Calculated properties

- HCl (hydrogen chloride) (space group #167): r2SCAN+D4 Cl EFG V_zz 30.61 10²¹ V/m², η_Q(Cl) 0.09, ν_NQR(³⁵Cl) 30.27 MHz, ³⁵Cl quadrupolar coupling constant C_Q 60.46 MHz